r²SCAN + T-matrix and Boltzmann transport predicts that Au on C's site in 3C-SiC (F-43m) (charge +3, no free-carrier scattering, 1e20 defects/cm³) (remark: this method missed its lab check on dopants that give free carriers; the defect's scattering is probably a little low) has a mean phonon-defect scattering rate (2 THz) of 31 ns⁻¹, a mean phonon-defect scattering rate (3 THz) of 81 ns⁻¹, a mean phonon-defect scattering rate (4 THz) of 26 ns⁻¹, a mean phonon-defect scattering rate (6 THz) of 37 ns⁻¹, a mean phonon-defect scattering rate (8 THz) of 110 ns⁻¹ and a mean phonon-defect scattering rate (12 THz) of 140 ns⁻¹.

r²SCAN on r²SCAN+rVV10 geometries predicts that reacted Al(NEt2)3 (turned into C12H31AlN3 (with H from the slab, on O)) on α-cristobalite SiO2(101) with 4.9 Q³ silanols/nm² (coverage 0.61 per nm²) (remark: other products may be lower) has a shift of the vacuum level by the adsorbate (relative to the adsorbate-free surface) of -0.73 eV.